[DFT (PBEsol)] Hf2CN (Pm): density of states within about 0.4 eV of the Fermi energy = 0.221 states/eV per atom
[DFT (PBEsol)] ZrCuSiAs (P4/nmm): density of states within about 0.4 eV of the Fermi energy = 0.207 states/eV per atom
[DFT-LDA] TaW2N3 (P-6m2), neutral Ta_W defect, 24-atom supercell: density of states within about 0.4 eV of the Fermi energy = 0.418 states/eV per atom
[DFT-LDA] Zr4Al3 (Cmmm): density of states within about 0.4 eV of the Fermi energy = 0.592 states/eV per atom
[r2SCAN meta-GGA] LaPd2Sb2 (P4/nmm), neutral Sb_Pd defect (4-fold site), 30-atom supercell: density of states within about 0.4 eV of the Fermi energy = 0.359 states/eV per atom
[DFT (PBEsol)] TaWSi4 (C2/m): density of states within about 0.4 eV of the Fermi energy = 0.247 states/eV per atom
[r2SCAN+rVV10] hcp Cd, with +2% equibiaxial strain applied parallel to (0001) (remark: doubtful): density of states within about 0.4 eV of the Fermi energy = 0.316 states/eV per atom
[PW91] Ta2W2Mo (I4mm), Nb_Ta defect (next to 4 Mo, 5 Ta and 5 W), 25% Nb-doped, under +3% (001) epitaxial strain: density of states within about 0.4 eV of the Fermi energy = 0.590 states/eV per atom
[DFT (PBEsol)] V2Mn (P-3m1): density of states within about 0.4 eV of the Fermi energy = 0.818 states/eV per atom
[DFT (PBE)] MoFeCo2P2 (P-62m), neutral N_i defect, 36-atom supercell: density of states within about 0.4 eV of the Fermi energy = 0.775 states/eV per atom, spin polarization near the Fermi level = -20.26 %, net spin magnetic moment per cell = 13.4 μ_B, maximum local spin moment = 1.784 μ_B
[DFT (PBEsol)] HfMoN2 (P-6m2), neutral V_Mo defect, 32-atom supercell: density of states within about 0.4 eV of the Fermi energy = 0.446 states/eV per atom
[r2SCAN+rVV10] Nb2WMoS8 (Pmm2), Ta_Nb defect (site 2 of 2), 1 in every 4 substituted (remark: doubtful: the cells may differ in a second way, such as a distortion that only some of them made, so their differences needn't come from the stated change): density of states within about 0.4 eV of the Fermi energy = 0.332 states/eV per atom
[WC] SiAl2 (P-3m1): density of states within about 0.4 eV of the Fermi energy = 0.426 states/eV per atom
[DFT (PBE)] TiTaSi4 (C2), Sc_Ti defect, 1 in every 5 substituted: density of states within about 0.4 eV of the Fermi energy = 0.385 states/eV per atom
[LAK] TaVN2 (Cm) (remark: doubtful): density of states within about 0.4 eV of the Fermi energy = 0.208 states/eV per atom
[DFT (PBEsol)] Nb2C (P-3m1), N_C defect, 25% N-doped, under -1% (0001) epitaxial strain: density of states within about 0.4 eV of the Fermi energy = 0.444 states/eV per atom
[r2SCAN+SOC] YScCo4B4 (P4/mmm), Zr_Y defect, 1 in every 4 substituted: density of states within about 0.4 eV of the Fermi energy = 0.429 states/eV per atom
[WC] NiIr3 (Pm-3m): density of states within about 0.4 eV of the Fermi energy = 1.420 states/eV per atom, spin polarization near the Fermi level = -2.41 %, maximum local spin moment = 0.591 μ_B
[DFT-LDA] In2GaTe2Se (P3m1), Pb_In defect (next to 6 Te), 25% Pb doping: density of states within about 0.4 eV of the Fermi energy = 0.362 states/eV per atom
[rev-vdW-DF2] SrCu4As2 (R-3m), Si_As defect, 25% Si doping: density of states within about 0.4 eV of the Fermi energy = 0.270 states/eV per atom
[DFT (PBEsol)] CsBi2 (Fd-3m) (remark: doubtful): density of states within about 0.4 eV of the Fermi energy = 0.465 states/eV per atom
[DFT (PBE)] FeNi2 (I4/mmm): density of states within about 0.4 eV of the Fermi energy = 0.931 states/eV per atom, spin polarization near the Fermi level = -48.92 %, maximum local spin moment = 2.649 μ_B
[AM05] Pt2Ni2SiGe3 (Pm), Pb_Pt defect (next to 5 Ge, 4 Ni and 1 Si), 1 in every 8 substituted: density of states within about 0.4 eV of the Fermi energy = 0.397 states/eV per atom
[DFT (PBE)] PbVSe3 (P63/mmc): density of states within about 0.4 eV of the Fermi energy = 0.720 states/eV per atom, spin polarization near the Fermi level = 53.40 %, maximum local spin moment = 0.657 μ_B
[r2SCAN meta-GGA] HfTi3Si8 (C2), Zn substituting for Si (next to 2 Hf, 6 Si and 4 Ti), 1 in 24: density of states within about 0.4 eV of the Fermi energy = 0.240 states/eV per atom
[WC] ZrTiN2 (P-6m2), Ta substituting for Zr, 25% Ta: density of states within about 0.4 eV of the Fermi energy = 0.369 states/eV per atom
[r2SCAN+D3(BJ)-ATM] HfPtSe2Te2, neutral Te-on-Se antisite (next to 1 Hf and 2 Pt) in a sheet, 36-atom cell: density of states within about 0.4 eV of the Fermi energy = 0.204 states/eV per atom
[DFT (PBE)] GeSi6C (Pm), Sb_Ge defect, 1 in every 4 substituted: density of states within about 0.4 eV of the Fermi energy = 0.148 states/eV per atom
[r2SCAN meta-GGA] Ru3NiPt2Al6 (Cmmm): density of states within about 0.4 eV of the Fermi energy = 0.265 states/eV per atom
[rev-vdW-DF2] WN (P63mc), (10-10) surface plane, slab thickness = 5.1 Å: density of states within about 0.4 eV of the Fermi energy = 0.800 states/eV per atom
[PBEsol+D3(BJ)] CuO (P42/mmc), Cl_O defect, 1 in every 16 substituted: density of states within about 0.4 eV of the Fermi energy = 0.553 states/eV per atom
[DFT (PBEsol)] ZrCu5 (F-43m), Sc substituting for Zr, 1 in 4: density of states within about 0.4 eV of the Fermi energy = 0.474 states/eV per atom